ZnRbIF₂ (#63); HSE; calculated electronic band gap 4.34 eV
PdRhMg₄ (#123); r²SCAN; unscreened free-electron (Drude) plasma energy 5.68 eV; minimum Drude plasma frequency over polarization directions 5.45 eV; lowest-energy plasmon 10.52 eV; −Re(ε)/Im(ε) at a wavelength of 633 nm 1.2; solar absorptance of an opaque sample 33 %; visible light transmission (VLT) through a 10 nm film 43 %
Ti₃La₄O₈S₄ (#5); HSE; calculated electronic band gap 2.30 eV
In₂Au₄Pd (#65); r²SCAN; magnitude of e²qQ/h at the In site 97.5 MHz; maximum indium nuclear quadrupole resonance (NQR) frequency 15.8 MHz